Task: estimate the harmonic transition-state theory on r2SCAN+rVV10//rev-vdW-DF2 result for the reaction Zn(C2H5)2* → Zn(C2H5)* + C2H5* on Mo(110) precovered with 8.0 Cl per nm² (1.12 nm² cell) (remark: the same calculation in rev-vdW-DF2 missed its lab check on clean surfaces' barriers; the saddle has no imaginary mode on a rigid slab; the layer rearranges into a higher form than its reference, and a lower one may exist; may be too fast, as any rise to the separated fragments isn't counted).
Answer: log₁₀ of the reaction probability per gas-surface collision at 300 °C, without blocking by the layer -0.9

Task: estimate the harmonic transition-state theory on r2SCAN+rVV10//rev-vdW-DF2 result for the reaction (CH3)3CNH2* → CH3C(CH2)(CH3)NH2* + H* on Rh(111) precovered with 2.5 Me-amd per nm² (1.57 nm² cell, Me-amd: N,N'-dimethylacetamidinate) (remark: the same calculation in rev-vdW-DF2 missed its lab check on clean surfaces' barriers; any barrier to entering the layer is left out; the slab's lower magnetic state isn't used; may be too fast, as any rise to the separated fragments isn't counted).
Answer: log₁₀ of the reaction probability per gas-surface collision at 300 °C, without blocking by the layer -0.1

Task: estimate the harmonic transition-state theory on RPBE//rev-vdW-DF2 result for the surface reaction O<sub>3</sub>_ads → O<sub>2</sub>_ads + O_ads on Ir(111) with 5.8 × 10¹⁴ cm⁻² of preadsorbed O (in-plane cell area 1.03 nm²) (remark: any barrier to entering the layer is left out; no saddle was found on the path).
Answer: log₁₀ of the reaction probability per gas-surface collision at 300 °C, without blocking by the layer 0.0

Task: estimate the harmonic transition-state theory on RPBE//rev-vdW-DF2 result for the conversion of adsorbed HCHO to adsorbed CH<sub>2</sub> plus adsorbed oxygen on Ru(0001) covered beforehand by 1.3 DMPD per nm² (1.59 nm² cell, dmpd: 2,4-dimethylpentadienyl) (remark: any barrier to entering the layer is left out).
Answer: log₁₀ of the reaction probability per gas-surface collision at 300 °C, without blocking by the layer -8.1

Q: What does harmonic transition-state theory on rev-vdW-DF2 give for the reaction Cu(Me-amd)* → Cu(CH3NC(CH3)NCH2)* + H* on Al-terminated θ-CuAl2(001) precovered with 16.4 H per nm² (1.46 nm² cell, Me-amd: N,N'-dimethylacetamidinate) (remark: this method missed its lab check on clean surfaces' barriers; the barrier may be too high, as the path starts above the reactants' lowest state; the surface itself rearranges; the layer rearranges into a higher form than its reference, and a lower one may exist; the search may have missed a lower arrangement of the layer; may include a further rebuilding of the surface; may be too fast, as any rise to the separated fragments isn't counted)?
A: The log₁₀ of the reaction probability per gas-surface collision at 300 °C, without blocking by the layer is 0.0.

Task: estimate the harmonic transition-state theory on rev-vdW-DF2 result for the reaction Si3H8* → SiH3SiH2SiH2* + H* on Si-terminated NiSi2(111) precovered with 15.6 Ni per nm² (1.15 nm² cell) (remark: this method missed its lab check on clean surfaces' barriers).
Answer: log10 of the reactive sticking probability at 300 °C 0.0

Task: estimate the harmonic transition-state theory on rev-vdW-DF2 result for cleavage of MoBr<sub>4</sub>* into MoBr<sub>3</sub>* + Br* on a tetragonal MoSi<sub>2</sub>(112) slab terminated by Si and pre-covered by 4.0 N(CH<sub>3</sub>)<sub>2</sub> per nm² (in-plane cell area 1.24 nm²) (remark: this method missed its lab check on clean surfaces' barriers; the surface itself rearranges; the layer rearranges into a higher form than its reference, and a lower one may exist; the path may rise further; only an estimate, as no saddle converged; may be too fast, as any rise to the separated fragments isn't counted).
Answer: log₁₀ of the reaction probability per gas-surface collision at 300 °C, without blocking by the layer -10.7

Task: estimate the harmonic transition-state theory on rev-vdW-DF2 result for the reaction SiH3N(CH3)2* → SiH2N(CH3)2* + H* on Si-terminated CoSi2(111) precovered with 2.7 Me-amd per nm² (1.49 nm² cell, Me-amd: N,N'-dimethylacetamidinate) (remark: this method missed its lab check on clean surfaces' barriers; the layer has a lower arrangement that the search missed; may be too fast, as any rise to the separated fragments isn't counted).
Answer: log₁₀ of the reaction probability per gas-surface collision at 300 °C, without blocking by the layer -7.5